Computed values

Crystal, System, Theory, Remark, "Angle of its flight from the normal (as the fragment of 1 Zr, 3 Br and 1 O comes clear) [degrees]", "Kinetic energy of its lateral motion (as the fragment of 1 Zr, 3 Br and 1 O comes clear) [eV]", "Kinetic energy of its rotation and vibration (as the fragment of 1 Zr, 3 Br and 1 O comes clear) [eV]", "Kinetic energy of the slab (as the fragment of 1 Zr, 3 Br and 1 O comes clear) [eV]", "Largest displacement in the slab (as the fragment of 1 Zr, 3 Br and 1 O comes clear) [Å]"
"(-111) surface of monoclinic ZrO2, originally clean, then Br-substituted (O replaced by 2 Br, 5.3 per nm²)", "recoil ejection of ZrBr2 from the surface, E_recoil = 12.04 eV applied to ZrBr2 as a whole, directed along the outward surface normal, 2 Zr-O and 2 Zr-Br surface bonds, Zr 1.93 Å below the topmost atom, 1.33 nm² cell, 0 K, single trajectory", r²SCAN molecular dynamics, "may be off, as the trajectory didn't conserve energy well", 20, 0.34, 0.95, 2.22, 2.10